{"formula": "Ge3NiPt4Sr2", "sg": "No. 115", "case": "Sr_i× center, 30-site supercell", "xc": "r2SCAN", "largest shift of a host atom [Å]": 3.124}
{"formula": "Ag3Se4V", "sg": "No. 215", "case": "Se_i× center, 32-site supercell", "xc": "r2SCAN", "largest shift of a host atom [Å]": 0.843}
{"formula": "AlV2", "sg": "No. 139", "case": "B_i× center, 27-site supercell", "xc": "r2SCAN", "largest shift of a host atom [Å]": 0.429}
{"formula": "CaCuLaSSe2", "sg": "No. 63", "case": "Va_S× center, 36-site supercell", "xc": "r2SCAN", "largest shift of a host atom [Å]": 0.094}
{"formula": "AlCd3InO6", "sg": "No. 160", "case": "Va_O× center (site 2 of 6), 33-site supercell", "xc": "r2SCAN", "largest shift of a host atom [Å]": 0.303}
{"formula": "CaRh3Ga2", "sg": "P6/mmm", "case": "neutral H interstitial, 36-atom cell", "xc": "r2SCAN", "largest shift of a host atom [Å]": 0.100}
{"formula": "Ag2Cl6MnPb", "sg": "No. 148", "case": "Cl_i× center, 30-site supercell", "xc": "r2SCAN", "largest shift of a host atom [Å]": 2.429}
{"formula": "AlAsGa4P4", "sg": "No. 82", "case": "F_i× center, 30-site supercell", "xc": "r2SCAN", "largest shift of a host atom [Å]": 0.107}